{"compound": "scandium indium aluminum nitride (ScInAlN3)", "space_group": "P3m1", "system": "+2% equibiaxial strain in (0001)", "method": "G0W0+BSE", "589 nm refractive index with excitonic contributions included": 2.891}
{"compound": "hafnium zirconium oxide (HfZrO4)", "space_group": "Pmmn", "system": "(2,2) superlattice", "method": "HSE06+BSE", "589 nm refractive index with excitonic contributions included": 2.306}
{"compound": "LuScGe2O7", "space_group": "C2", "method": "HSE06+BSE", "589 nm refractive index with excitonic contributions included": 1.957}
{"compound": "Rb2Li2ZnCdSe4", "space_group": "C222", "method": "G0W0+BSE", "589 nm refractive index with excitonic contributions included": 2.385}
{"compound": "yttrium aluminum oxide (YAlO3)", "space_group": "Imma", "system": "ε_[100] = -3%, uniaxial", "method": "HSE06+BSE", "589 nm refractive index with excitonic contributions included": 2.066, "expt.": "unstrained YAlO3 (orthorhombic, Pnma): refractive index = 1.938 (single crystal, at 589 nm, birefringent)"}
{"compound": "CsRb2At3", "space_group": "P-3m1", "system": "+1% equibiaxial strain in (0001)", "method": "HSE06+BSE", "589 nm refractive index with excitonic contributions included": 2.053}
{"compound": "SnSi3O8", "space_group": "Pmmm", "method": "HSE06+BSE", "589 nm refractive index with excitonic contributions included": 1.887}
{"compound": "Li2SiS3", "space_group": "Cc", "method": "HSE06+BSE", "589 nm refractive index with excitonic contributions included": 2.326}
{"compound": "aluminum fluoride (AlF3)", "space_group": "Pm-3m", "method": "G0W0+BSE", "remark": "doubtful: the result may have an error that comes from the set-up or the analysis", "589 nm refractive index with excitonic contributions included": 1.345, "expt.": "AlF3 (triclinic): refractive index = 1.38 (at 589 nm)"}
{"compound": "aluminum gallium nitride (AlGaN2)", "space_group": "P4/mmm", "method": "HSE06+BSE", "589 nm refractive index with excitonic contributions included": 2.440}
{"compound": "scandium indium gallium oxide (Sc2InGaO6)", "space_group": "P-3m1", "system": "at a pressure of 1.5 GPa", "method": "G0W0+BSE", "589 nm refractive index with excitonic contributions included": 2.162}
{"compound": "SrFI", "space_group": "P4/nmm", "method": "HSE06+BSE", "589 nm refractive index with excitonic contributions included": 2.008}
{"compound": "Mg2Sn2GeO8", "space_group": "C2", "method": "HSE06+BSE", "589 nm refractive index with excitonic contributions included": 1.968}
{"compound": "CaMgTe2", "space_group": "R-3m", "system": "-3.6% biaxial strain in the (0001) plane, other dimensions held", "method": "HSE06+BSE", "589 nm refractive index with excitonic contributions included": 3.087}
{"compound": "BaSrLuAsO6", "space_group": "F-43m", "method": "HSE06+BSE", "589 nm refractive index with excitonic contributions included": 2.091}
{"compound": "strontium thallium indium chloride (Sr2TlInCl6)", "space_group": "R3", "method": "G0W0+BSE", "589 nm refractive index with excitonic contributions included": 1.922}